clean W(110) surface, reaction [C6H6N]* + TaCl5 → Cl* + [C6H6N]TaCl4* at a full inhibitor layer of aniline (bound by aniline → C6H6N* + ½ H2; 2.7 per nm²), 1.48 nm² surface unit cell, gas-phase pressure of 10 Pa / transition-state theory on rev-vdW-DF2//r2SCAN+rVV10 (remark: not checked against measurements; an unconfirmed saddle; the product can fall back, so it assumes a further step that takes 1 s; with estimated vibrations) / log10(net TOF / s⁻¹) at 250 °C, without competing reactions: -4.4 / log10(net TOF / s⁻¹) at 400 °C, without competing reactions: -6.6 / log10(net TOF / s⁻¹) at 550 °C, without competing reactions: -7.9